Calculated properties

At the HSE06 with independent particles, at long wavelengths level, MnGeF6 (space group Fm-3m) shows a static birefringence Δn (HSE06, IPA) of 0.001 and an independent-particle refractive index n(λ → ∞) from the HSE06 band structure of 1.39.
In the lab, CaMnSi2O6 (C2/c) shows a refractive index of 1.738 (johannsenite, at 589 nm, greatest principal value). At the HSE06 with independent particles, at long wavelengths level, clinopyroxene CaMnSi2O6 shows a static birefringence Δn (HSE06, IPA) of 0.033 and an independent-particle refractive index n(λ → ∞) from the HSE06 band structure of 1.68.
At the HSE06 with independent particles, at long wavelengths level, LiCa3OsO6 (space group R-3c) shows a static birefringence Δn (HSE06, IPA) of 0.019 and an independent-particle refractive index n(λ → ∞) from the HSE06 band structure of 2.03.
According to HSE06 with independent particles, at long wavelengths, Ag2CdSiTe3S (space group Cm) has a static birefringence Δn (HSE06, IPA) of 0.113 and an independent-particle refractive index n(λ → ∞) from the HSE06 band structure of 2.71.
At the HSE06 with independent particles, at long wavelengths level, Rb2NaMoCl6 (space group Fm-3m) shows a static birefringence Δn (HSE06, IPA) of 0.002 and an independent-particle refractive index n(λ → ∞) from the HSE06 band structure of 1.70.
According to HSE06 with independent particles, at long wavelengths, CuNbO3 (space group C2/m) has a static birefringence Δn (HSE06, IPA) of 0.134 and an independent-particle refractive index n(λ → ∞) from the HSE06 band structure of 2.17.
At the HSE06 with independent particles, at long wavelengths level, NiMnF6 (space group R-3) shows a static birefringence Δn (HSE06, IPA) of 0.018 and an independent-particle refractive index n(λ → ∞) from the HSE06 band structure of 1.70.
At the HSE06 with independent particles, at long wavelengths level, AgCd2InSe4 (space group I-42m) shows a static birefringence Δn (HSE06, IPA) of 0.014 and an independent-particle refractive index n(λ → ∞) from the HSE06 band structure of 2.49.
According to HSE06 with independent particles, at long wavelengths, Gd4O4Se3 (space group Amm2) has a static birefringence Δn (HSE06, IPA) of 1.091 and an independent-particle refractive index n(λ → ∞) from the HSE06 band structure of 2.64.
According to HSE06 with independent particles, at long wavelengths, RbSnTe3 (space group P-1) has a static birefringence Δn (HSE06, IPA) of 0.518 and an independent-particle refractive index n(λ → ∞) from the HSE06 band structure of 2.86.
At the HSE06 with independent particles, at long wavelengths level, Ba2TmNbO6 (space group Fm-3m) shows a static birefringence Δn (HSE06, IPA) of 0.000 and an independent-particle refractive index n(λ → ∞) from the HSE06 band structure of 2.02.
At the HSE06 with independent particles, at long wavelengths level, Li3BiS3 (space group R-3) shows a static birefringence Δn (HSE06, IPA) of 0.035 and an independent-particle refractive index n(λ → ∞) from the HSE06 band structure of 2.48.
At the HSE06 with independent particles, at long wavelengths level, Nd3GaO6 (space group Cmc21) shows a static birefringence Δn (HSE06, IPA) of 0.021 and an independent-particle refractive index n(λ → ∞) from the HSE06 band structure of 1.91.
When Sc2Si2O7 (C2/m) is measured, the refractive index is 1.756 (thortveitite, single crystal, at 589 nm, least principal value). At the HSE06 with independent particles, at long wavelengths level, thortveitite (Sc2Si2O7) (space group C2/m) shows a static birefringence Δn (HSE06, IPA) of 0.051 and an independent-particle refractive index n(λ → ∞) from the HSE06 band structure of 1.74.
According to HSE06 with independent particles, at long wavelengths, Ti3Sn7O20 (space group Cmmm) has a static birefringence Δn (HSE06, IPA) of 0.115 and an independent-particle refractive index n(λ → ∞) from the HSE06 band structure of 2.03.
Experiment gives ZnGa2O4 (Fd-3m) a refractive index of 1.936 (spinel, single crystal, at 800 nm, ellipsometry). According to HSE06 with independent particles, at long wavelengths, spinel ZnGa2O4 has a static birefringence Δn (HSE06, IPA) of 0.000 and an independent-particle refractive index n(λ → ∞) from the HSE06 band structure of 1.85.
At the HSE06 with independent particles, at long wavelengths level, SrMnPF (space group P4/nmm) shows a static birefringence Δn (HSE06, IPA) of 0.272 and an independent-particle refractive index n(λ → ∞) from the HSE06 band structure of 2.47.
At the HSE06 with independent particles, at long wavelengths level, Ba2ThTiO6 (space group P4/mmm) shows a static birefringence Δn (HSE06, IPA) of 0.006 and an independent-particle refractive index n(λ → ∞) from the HSE06 band structure of 2.05.
At the HSE06 with independent particles, at long wavelengths level, RbZnScTe3 (space group Cmcm) shows a static birefringence Δn (HSE06, IPA) of 0.241 and an independent-particle refractive index n(λ → ∞) from the HSE06 band structure of 2.62.
At the HSE06 with independent particles, at long wavelengths level, MgCd3Te4 (space group Amm2) shows a static birefringence Δn (HSE06, IPA) of 0.003 and an independent-particle refractive index n(λ → ∞) from the HSE06 band structure of 2.49.
According to HSE06 with independent particles, at long wavelengths, Sr2AmTiO6 (space group P4/mmm) has a static birefringence Δn (HSE06, IPA) of 0.038 and an independent-particle refractive index n(λ → ∞) from the HSE06 band structure of 2.09.
At the HSE06 with independent particles, at long wavelengths level, PbZr2O6 (space group P-31m) shows a static birefringence Δn (HSE06, IPA) of 0.120 and an independent-particle refractive index n(λ → ∞) from the HSE06 band structure of 2.15.
As measured, MnO (Fm-3m) has a refractive index of 2.18 (at 589 nm). At the HSE06 with independent particles, at long wavelengths level, rock-salt MnO shows a static birefringence Δn (HSE06, IPA) of 0.005 and an independent-particle refractive index n(λ → ∞) from the HSE06 band structure of 2.04.
At the HSE06 with independent particles, at long wavelengths level, kesterite Ag2ZnGeS4 shows a static birefringence Δn (HSE06, IPA) of 0.050 and an independent-particle refractive index n(λ → ∞) from the HSE06 band structure of 2.39.
According to HSE06 with independent particles, at long wavelengths, Ag2InBS4 (space group I-4) has a static birefringence Δn (HSE06, IPA) of 0.026 and an independent-particle refractive index n(λ → ∞) from the HSE06 band structure of 2.44.
According to HSE06 with independent particles, at long wavelengths, Cu2SiTe3 (space group Cc) has a static birefringence Δn (HSE06, IPA) of 0.150 and an independent-particle refractive index n(λ → ∞) from the HSE06 band structure of 3.21.
At the HSE06 with independent particles, at long wavelengths level, Ag2BeSiS4 (space group I-4) shows a static birefringence Δn (HSE06, IPA) of 0.073 and an independent-particle refractive index n(λ → ∞) from the HSE06 band structure of 2.34.
In experiments on Sr3Al2O6 (phase not stated), the refractive index is 1.728 (at 589 nm). According to HSE06 with independent particles, at long wavelengths, Sr3Al2O6 (space group Cm) has a static birefringence Δn (HSE06, IPA) of 0.029 and an independent-particle refractive index n(λ → ∞) from the HSE06 band structure of 1.63.
According to HSE06 with independent particles, at long wavelengths, Cu2In2SeS3 (space group C2) has a static birefringence Δn (HSE06, IPA) of 0.035 and an independent-particle refractive index n(λ → ∞) from the HSE06 band structure of 2.54.
According to HSE06 with independent particles, at long wavelengths, Na5CoO2Se (space group P4/mmm) has a static birefringence Δn (HSE06, IPA) of 0.108 and an independent-particle refractive index n(λ → ∞) from the HSE06 band structure of 1.88.
According to HSE06 with independent particles, at long wavelengths, Rb3NaCr2O8 (space group P-3m1) has a static birefringence Δn (HSE06, IPA) of 0.035 and an independent-particle refractive index n(λ → ∞) from the HSE06 band structure of 1.82.
According to HSE06 with independent particles, at long wavelengths, Cs3MnF7 (space group P4/mbm) has a static birefringence Δn (HSE06, IPA) of 0.005 and an independent-particle refractive index n(λ → ∞) from the HSE06 band structure of 1.54.